formula  system  theory  remark  result
clean RuAl(110) slab  surface Al atom (bonded to 6 Ru and 3 Al, and to C of the adsorbate; level with the adsorbate-free surface's top heavy atom) beside reacted CF (split into C (on Al and Ru) and F (on Al and Ru)), coverage 1.00 per nm²  PBEsol ΔSCF on r2SCAN+rVV10 geometries  its lab check passed, but had no case like this; other products may be lower  core-level Al 2p3/2 binding-energy shift (relative to the substrate's own line) 0.54 eV
clean NiAl(110) slab  surface Al atom (bonded to 6 Ni and 3 Al, and to Cl of the adsorbate; 0.1 Å above the adsorbate-free surface's top heavy atom; one of 4 alike) beside intact adsorbed SnCl4, coverage 1.08 per nm²  PBEsol ΔSCF on r2SCAN+rVV10 geometries  its lab check passed, but had no case like this; partly dissociated, with a bond stretched by over 18%; at best metastable, as a reacted form is lower  core-level Al 2p3/2 binding-energy shift (relative to the substrate's own line) 0.32 eV
hydroxylated α-Al2O3(0001), with 15.3 bridging OH per nm²  surface Al atom (bonded to 5 O; 1.3 Å below the adsorbate-free surface's top heavy atom) beside the adsorbed product of the step OH* + MeSO3H → O3SMe* + H2O, coverage 0.73 per nm²  PBEsol ΔSCF on r2SCAN+rVV10 geometries  its lab check passed, but had no case like this; the product may have lower forms  core-level Al 2p3/2 binding-energy shift (relative to the substrate's own line) 0.53 eV
AlN(10-10) with one NH₂ adsorbed at each top-layer Al site and one H at each top-layer N site  Al atom (in C4H10Al; bonded to 2 C, and to 2 N of the surface) of the adsorbed product of the step N-H* + AlEt3 → N-AlEt2* + C2H6, coverage 1.08 per nm²  HSE06 ΔSCF on r2SCAN+rVV10 geometries  not checked against measurements; the product may have lower forms  core-level Al 2p3/2 binding-energy shift (relative to Al bonded to 3 C in gaseous AlEt3) -1.85 eV